substitutional aluminum at the Hf site in the 180° polarization domain wall lying on (100) in Pca2_1 HfO2, tetragonal mode in phase across the wall, in-register polar layers, -1 charge state, defect position (0.5, 0, 0.5) in nonpolar parent cell units, one defect every 51 Å² of wall, non-crossing wall motion (O within its cation tetrahedron) | PBEsol on r²SCAN+rVV10 geometries (remark: not checked against measurements; depends on the cell's width) | activation energy for motion of an equal area of pristine domain wall 0.321 eV
Al_Hf–V_O complex at the 180° (010) domain wall in orthorhombic Pca2_1 Hf0.5Zr0.5O2, wall propagation by O passage through the cation plane, tetragonal mode flipped with zero polar-layer shift (local Pbca stacking), (001)-layered cations, total defect charge +1, sites (0, 0, 0) and (0.25, -0.25, -0.25) of the nonpolar prototype cell, 3-fold O site, areal pair density 1/(53 Å²) | r²SCAN on r²SCAN+rVV10 geometries (remark: not checked against measurements) | activation energy for motion of an equal area of pristine domain wall 0.774 eV
Y_Hf–V_O complex at the 180° (010) domain wall in orthorhombic Pca2_1 HfO2, wall without tetragonal-mode reversal or polar-layer shift, moving with O kept inside its metal tetrahedron, one q = +1 complex per 53 Å² of wall, located at (0, 0, 0) and (-0.25, -0.25, 0.25) in the non-polar parent cell, 3-fold O site | PBEsol on r²SCAN+rVV10 geometries (remark: not checked against measurements) | activation energy for motion of an equal area of pristine domain wall 0.234 eV
La_Hf–V_O complex at the head-to-tail 90° (011) domain wall in orthorhombic Pca21 Hf0.5Zr0.5O2, a twin that exchanges b and c, by the operation (a,c,b), cations ordered in planes that alternate along a, charge +1, defect at (0, 0, 0) and (0.25, -0.25, -0.25) of the non-polar parent's cell, 3-fold O site, one defect per 75 Å² of wall, wall moving with oxygen staying in its cation tetrahedron | r²SCAN on r²SCAN+rVV10 geometries (remark: not checked against measurements) | activation energy for motion of an equal area of pristine domain wall 0.054 eV